First-principles data

r2SCAN+rVV10 predicts that an unsupported 6-cation-layer (111) slab cleaved from ferroelectric o-ZrO2 (Pca21) (polarization along c, 1 OH⁻ added on the face P points toward and 1 H⁺ on the face it points away from, 2 Y replacing Zr with 1 O vacancy per 46 Å² cell, dopants in the first cation layer of the face P points toward) (remark: not checked against measurements; includes a lasting rearrangement of the host) has an average effective coordination number of Y of 6.05, an average length of the bonds formed by yttrium of 2.302 Å, a mean Y Bader charge of 2.26 e, a min. Y–Y pair distance of 3.52 Å, a nearest oxygen vacancy–yttrium distance of 3.48 Å and an average change in bond vectors far from the dopants of 0.00 Å.

r2SCAN+rVV10 gives an unsupported (110) slab of rutile TiO2 (space group P42/mnm) containing 6 cation layers (2×1 cell, bare, 2 Y and 1 V_O per 38 Å² cell with Y substituted for Ti, dopants in the outermost cation layer) (remark: not checked against measurements; includes a lasting rearrangement of the host) an average effective coordination number of Y of 6.25, an average length of the bonds formed by yttrium of 2.287 Å, a mean Y Bader charge of 2.24 e, a min. Y–Y pair distance of 3.18 Å, a nearest oxygen vacancy–yttrium distance of 1.45 Å and an average change in bond vectors far from the dopants of 0.03 Å.

r2SCAN+rVV10 predicts that a free-standing (111) slab of monoclinic (P21/c) Hf0.5Zr0.5O2 with 6 cation layers (Hf/Zr alternating planes, non-passivated, 2 Y_Hf and 1 V_O in each 49 Å² cell, dopants placed in the outermost cation layer) (remark: not checked against measurements) has an average effective coordination number of Y of 5.45, an average length of the bonds formed by yttrium of 2.283 Å, a mean Y Bader charge of 2.25 e, a min. Y–Y pair distance of 3.63 Å, a nearest oxygen vacancy–yttrium distance of 1.94 Å and an average change in bond vectors far from the dopants of 0.01 Å.